formula & space group & functional & electron Frohlich coupling & electron polaron binding [meV] & electron polaron mass [m_e] & hole Frohlich coupling & hole polaron binding [meV] & mean longitudinal polar phonon [meV] \\
\hline
LiSr$_{4}$Si$_{4}$N$_{8}$F & P4nc & r²SCAN & 1.99 & 137 & 1.1 & 2.49 & 175 & 67 \\